Simulation summary

LDA run on Y2SiSe (#141) finished: volume = 22.9 Å³/atom
PBEsol run on YTlTeS (#12) finished: static dielectric constant = 24.9
HISS run on Au2Cu (#12) finished: density of states within about 0.4 eV of the Fermi level = 0.229 states/eV per atom
WC run on BaCaBiF (#129) finished: volume = 29.6 Å³/atom
r²SCAN run on Tl2SCl6 (#225) finished: formation energy = -0.70 eV/atom
Stillinger-Weber (force field) run on Cd2Hg2SeS2Te (#6), ε_[010] = -1%, uniaxial (remark: without LO-TO splitting) finished: highest zone-center phonon = 355 cm-1
PBEsol run on LuCuSn (#186) finished: resistivity times mean free path, ρλ (along c) = 95.96 10⁻¹⁶ Ω m²
HSE06 run on ordered Cd0.5Hg0.5S (#160), under 1.5 GPa pressure finished: volume = 25.1 Å³/atom
r²SCAN run on Cu2CdPbS2Se2 (#42), fixed Cu2CdVS2Se2 cell finished: lowest optical phonon at the zone centre (negative if imaginary) = 23.26 cm⁻¹
r²SCAN run on GaAl2As3 (#20) finished: formation energy = -0.57 eV/atom
PBEsol run on Al3P2As (#119) finished: elastic constant C13 = 62.18 GPa, elastic constant C33 = 120.0 GPa, elastic constant C44 = 56.60 GPa, Poisson's ratio (Hill average) = 0.274, Vickers hardness (empirical estimate) = 6.587 GPa, longitudinal speed of sound in a polycrystal = 7.027 km/s
PBEsol run on BaSnTe2 (#166) (remark: doubtful) finished: mean electronic relative permittivity = 11.68, mean lattice thermal conductivity at 300 K = 1.800 W/(m K), lattice thermal conductivity across the c axis at 300 K = 1.631 W/(m K), lattice thermal conductivity along the c axis at 300 K = 2.140 W/(m K), mean lattice thermal conductivity at 300 K with a single isotope of each element = 1.811 W/(m K), long-wavelength refractive index (mean over directions) = 3.417